{"compound": "MoNbTi2", "space_group": "Cmcm, #63", "method": "r2SCAN", "bulk modulus [GPa]": 154}
{"compound": "Sn2Rh2Ba", "space_group": "I4/mmm, #139", "system": "119Sn nuclear gamma resonance (NGR) spectrum", "method": "r2SCAN", "isomer shift against CaSnO3 or SnO2 (Sn) [mm/s]": 1.89, "quadrupole splitting (Sn) [mm/s]": -0.72, "field gradient Vzz (Sn) [×10²¹ V/m²]": 8.63, "field gradient's asymmetry (Sn)": 0.00}
{"compound": "AlNi14W", "space_group": "P4/mmm, #123", "method": "r2SCAN", "mean Bader basin volume (W) [Å³]": 13.2, "mean Bader basin volume (Ni) [Å³]": 11.2, "mean Bader basin volume (Al) [Å³]": 4.8}
{"compound": "FeB4", "space_group": "Immm, #71", "method": "r2SCAN", "field gradient Vzz (Fe) [×10²¹ V/m²]": -5.72, "field gradient's asymmetry (Fe)": 0.28, "field gradient Vzz (B) [×10²¹ V/m²]": 1.25, "field gradient's asymmetry (B)": 0.75, "quadrupole coupling size (B) [MHz]": 1.23, "highest NQR line (B) [MHz]": 0.670}
{"compound": "CuTi5", "space_group": "P-62m, #189", "method": "r2SCAN", "field gradient Vzz (Cu) [×10²¹ V/m²]": 0.31, "field gradient's asymmetry (Cu)": 0.00, "quadrupole coupling size (Cu) [MHz]": 1.64, "highest NQR line (Cu) [MHz]": 0.820}
{"compound": "ordered Cs0.5K0.5I", "space_group": "R-3m, #166", "method": "HSE06", "computed band gap [eV]": 4.94}
{"compound": "RuGdSi", "space_group": "P4/nmm, #129", "method": "r2SCAN", "permittivity at 633 nm (ε1)": 4.8, "permittivity at 633 nm (ε2)": 15}
{"compound": "MoCoSeO6", "space_group": "P2_12_12, #18", "method": "r2SCAN+U+rVV10", "hole mass (along b) [m_e]": 2.6, "hole mass (along a) [m_e]": 3.1, "hole mass (along c) [m_e]": 12}
{"compound": "Hf3Al3N", "space_group": "Fd-3m", "method": "r2SCAN", "mean Bader basin volume (Hf) [Å³]": 15.2, "mean Bader basin volume (Al) [Å³]": 18.0, "mean Bader basin volume (N) [Å³]": 11.7}
{"compound": "RuRhP", "space_group": "F-43m", "method": "r2SCAN", "permittivity at 633 nm (ε1)": -3.6, "permittivity at 633 nm (ε2)": 11}
{"compound": "Sn2SiSe4", "space_group": "P2_1/m, #11", "system": "119Sn nuclear gamma resonance (NGR) spectrum", "method": "r2SCAN+rVV10", "mean isomer shift against CaSnO3 or SnO2 [mm/s]": 3.61}
{"compound": "Tl6RuF12", "space_group": "P-1", "method": "r2SCAN", "mean Bader basin volume (Tl) [Å³]": 28.1, "mean Bader basin volume (Ru) [Å³]": 10.8, "mean Bader basin volume (F) [Å³]": 15.5}
{"compound": "HfV4Mn5", "space_group": "P4/mmm", "method": "r2SCAN", "states at Fermi level with spin-orbit coupling [per eV per atom]": 0.64, "cohesive energy with spin-orbit coupling [eV/atom]": 4.26}
{"compound": "HfCoRu2C", "space_group": "P4/mmm", "method": "r2SCAN", "field gradient Vzz (Hf) [×10²¹ V/m²]": -6.72, "field gradient's asymmetry (Hf)": 0.00, "quadrupole coupling size (Hf) [MHz]": 548, "highest NQR line (Hf) [MHz]": 117, "field gradient Vzz (Co) [×10²¹ V/m²]": 2.04, "field gradient's asymmetry (Co)": 0.00}
{"compound": "CrMn6Al5", "space_group": "Cmmm", "method": "r2SCAN", "mean Bader basin volume (Cr) [Å³]": 13.3, "mean Bader basin volume (Mn) [Å³]": 15.4, "mean Bader basin volume (Al) [Å³]": 11.6}
{"compound": "BiIn2UO8", "space_group": "Cmmm", "method": "r2SCAN", "nearest neighbours (U–O) [Å]": 2.07, "nearest neighbours (Bi–O) [Å]": 2.16, "nearest neighbours (In–O) [Å]": 2.16}
{"compound": "Nb2TiGe", "space_group": "Cmcm, #63", "method": "r2SCAN", "elastic constant (C11) [GPa]": 203, "elastic constant (C12) [GPa]": 85.3, "elastic constant (C13) [GPa]": 149, "elastic constant (C22) [GPa]": 306, "elastic constant (C23) [GPa]": 104, "elastic constant (C33) [GPa]": 223}
{"compound": "TbSeBr", "space_group": "Pmmn, #59", "method": "r2SCAN+rVV10", "mean Bader basin volume (Tb) [Å³]": 16.8, "mean Bader basin volume (Se) [Å³]": 35.8, "mean Bader basin volume (Br) [Å³]": 39.3}
{"compound": "Sn3Pd2NiLa3", "space_group": "P-62m, #189", "method": "r2SCAN", "resistivity times mean free path along worst axis [×10⁻¹⁶ Ω m²]": 83.0}
{"compound": "InCsP2Se7", "space_group": "C2, #5", "method": "r2SCAN+rVV10", "electrons per atom (filled shells, Se 4p)": 4.4, "band centre from the valence band top (filled shells, Se 4p) [eV]": -2.17}
{"compound": "Sr2Ag6Zn", "space_group": "P-3m1", "method": "r2SCAN", "interband ε2 (3 eV)": 3.3, "interband ε2 (5 eV)": 3.6}
{"compound": "Al3CuSc2", "space_group": "Pmm2, #25", "method": "r2SCAN", "interband ε2 (0.5 eV)": 42, "interband ε2 (0.75 eV)": 37, "interband ε2 (1 eV)": 28, "interband ε2 (1.25 eV)": 26, "interband ε2 (1.5 eV)": 25, "interband ε2 (2 eV)": 14}
{"compound": "CrLi3O4", "space_group": "P2_12_12_1, #19", "method": "r2SCAN+U", "energy above hull [meV/atom]": 6, "density [g/cm³]": 2.67}
{"compound": "Mo2VNb", "space_group": "P4/mmm, #123", "method": "r2SCAN", "volume [Å³ per atom]": 15.5}